First-principles data

klebelsbergite (Sb4O4(SO4)(OH)2) by HSE06 => computed bandgap 4.59 eV
PmSmN2 (#166) by HSE06 (remark: 4f levels left out) => computed bandgap 0.62 eV
Nd2TeS2 (#164) by HSE06 (remark: 4f levels left out) => computed bandgap 2.37 eV
KCd2Zn2Sb3 (#194) by r2SCAN+rVV10 => computed bandgap 0.13 eV